Simulation summary

DFT-PBE run on CdHgSTe (space group R3m, rhombohedral), +1.5% equibiaxial strain in (0001) finished: E_strain = 2.842 meV/atom, average in-plane normal stress (+ tensile, − compressive) = 0.951 GPa